Simulation summary

Task: estimate the rev-vdW-DF2 result for NbSiC2 (space group P-3m1).
Answer: enthalpy of formation 0.13 eV per atom

Q: What does rSCAN give for barium titanate (space group P63/mmc) (at the lattice parameters of BaMnO3)?
A: The calculated minimum direct band gap is 1.705 eV.
Measurements on unstrained BaTiO3 (tetragonal, P4mm) find a smallest direct gap of 3.05 eV (single crystal, 298 K, from k^2 extrapolation, optical absorption edge).

Q: What does DFT (LDA) give for Ga3P2As (space group P3m1)?
A: The enthalpy of formation is -0.37 eV per atom.

Q: What does PBE+U give for Eu2Mn5Al12 (space group R-3m)?
A: The net spin moment is 0.23 μB/atom.

Task: estimate the DFT (PBE) result for B1 indium nitride (at the lattice parameters of HfN) (remark: doubtful).
Answer: ν_VRH 0.285 and longitudinal acoustic velocity (polycrystalline average) 6.938 km s⁻¹

Q: What does DFT (r2SCAN) give for a 2D form of WMoSe4 (at the lattice parameters of WMoS4)?
A: The calculated Eg is 1.50 eV.

Task: estimate the DFT (PBEsol) result for Li4CaSe2I2 (space group P4/mmm).
Answer: calculated minimum direct band gap 2.319 eV

Task: estimate the hybrid DFT (HSE06) result for MoCr3O8 (space group Cmmm).
Answer: calculated Eg 0.00 eV

Q: What does DFT (PBE) give for a 2D form of platinum disulfide (+2% in-plane biaxial strain)?
A: The electron effective mass m* is 0.41 mₑ.

Task: estimate the DFT (PBEsol) result for copper antimony disulfide (space group Pnma) (+0.5% uniaxial deformation along [001]).
Answer: longest Cu bond length in the first coordination shell 2.289 angstrom and average transverse strain -0.140 %

Q: What does r²SCAN+rVV10 give for CoPdSi2 (space group P21) (remark: doubtful: it includes the strain energy of another functional's geometry)?
A: The enthalpy of formation is -0.33 eV per atom.

Task: estimate the DFT (PBEsol) result for a 2D form of Sb4Se3Te3.
Answer: calculated minimum direct band gap 0.882 eV